- Si(111) with an overlayer of SiO2, Si atom (bonded to 4 O at 1.61 to 1.63 Å; 3.4 Å from the defect's centre; 1.7 Å into the amorphous SiO2 from the interface) at interstitial H (charge -1; 2.4 Å into the amorphous SiO2 from the interface) in a stack: r2SCAN ΔSCF on HSE06 geometries (remark: atoms' shifts narrowly missed their lab check; one small model of the interface; a bond of the stack has broken; the frozen core made Si's shifts 12% too large in test molecules) core-level Si 2p binding-energy shift (relative to the same atom without the defect) -0.30 eV
- SiO2 on polar 4H-SiC surfaces, Si atom (bonded to 1 H at 1.46 Å and 3 C at 1.87 to 1.92 Å; bonded to the added H; 0.8 Å into the 4H-SiC from the interface at the Si face (0001) of 4H-SiC) at an O vacancy with added 2 H (charge 0; 1.0 Å into the amorphous SiO2 from the interface at the Si face (0001) of 4H-SiC) in a stack: r2SCAN ΔSCF on HSE06 geometries (remark: atoms' shifts narrowly missed their lab check; one small model of the interface; the frozen core made Si's shifts 12% too large in test molecules) core-level Si 2p binding-energy shift (relative to the mean line inside the 4H-SiC without the defect) -0.18 eV